- Au2Cu(001) surface (I4/mmm), 16.5 Å thick film: DFT-PBEsol surface formation energy 0.99 J m-2
- CdZn2Te3 (C2221), Hg substituting for Zn (site 2 of 2), 1 in 8: DFT-HSE06 calculated largest gap near EF 1.661 eV, calculated electronic gap between occupied and empty levels 1.661 eV
- IrCo4Al5(110) surface (P4/mmm), 8.1 Å thick film: DFT-r2SCAN (remark: doubtful) density of states within about 0.2 eV of the Fermi energy 0.611 states/eV per atom
- Sn3Se4 (C2/m), (110) surface, 3.8 Å film: DFT-HSE06 CBM depth below vacuum 4.47 eV
- Hf2ZrVN4 (R3m), substitutional titanium impurity at the hafnium site (Ti_Hf) (site 2 of 2), on 1 of 8 sublattice sites: DFT-PBEsol (remark: doubtful: the cells may differ in a second way, such as a distortion that only some of them made, so their differences needn't come from the stated change) energy of substitution -0.33 eV
- Ni5Si3 (P63/mcm): optB88-vdW density of states within about 0.4 eV of the Fermi energy 0.368 states/eV per atom
- BaTiO3(001) surface (C2/c), 5.9 Å thick film: DFT-PBEsol surface formation energy 0.52 J m-2
- Hf2VS4Te2 (C2/m): BEEF-vdW degree of spin polarisation around EF 75.89 %, largest on-site spin moment 1.526 Bohr magnetons
- CoNi3Cu3 (Imm2): DFT-r2SCAN total magnetic moment per atom 0.46 μB/atom
- Hf3Zr2S8Te2 (Cm), free-standing 2D crystal, 2-layer slab: HSE06+D3 cleavage energy Ecl 0.24 J m-2
- In2GaAlO6 (P1), neutral vacancy on the oxygen sublattice (V_O) (next to 1 Al and 2 Ga), 30-atom host supercell, chemical potentials taken from the elemental phases: MACE-MPA-0 (machine-learned potential) E_form 4.57 eV
- Mg2V2O7(110) surface (C2/m), 5.0 Å thick film: DFT-r2SCAN ionization potential 7.82 eV